Calculated properties

Q: What does HSE give for K6Si2H5S4F (P2_1, monoclinic)?
A: The calculated minimum direct band gap is 4.42 eV, the ρ is 1.78 g/cm^3 and the formation energy ΔEcp relative to the most competing phases is 35 meV atom⁻¹.

Task: estimate the r²SCAN result for the (100) Mg3Nb4O12F2 surface (C2/c, monoclinic).
Answer: surface energy per unit area 1.00 J m⁻²

Task: estimate the r²SCAN result for Co6NbTe4 (P4/mmm, tetragonal).
Answer: E_form 0.11 eV atom⁻¹

Q: What does r2SCAN+rVV10 give for K4Hg2PoSe (Amm2, orthorhombic)?
A: The net magnetization is 0.00 Bohr magnetons per atom.

Q: What does HSE give for SiTe2 (P2_1/c, monoclinic)?
A: The calculated band gap is 1.75 eV.

Task: estimate the r²SCAN result for the (44-1) Lu2NiSi6 surface (C2/m, monoclinic) (NSP calculation).
Answer: E_vac − EF 3.99 eV

Task: estimate the HSE06 with spin-orbit coupling result for TlBiS2 (R-3m, rhombohedral).
Answer: calculated band gap 0.27 eV
When TlBiS2 (R-3m) is measured, the band gap is 0.4 eV.

Task: estimate the r²SCAN result for the (0001) Ba13Au14Bi14 surface (R-3m, rhombohedral).
Answer: surface energy per unit area 0.43 J m⁻²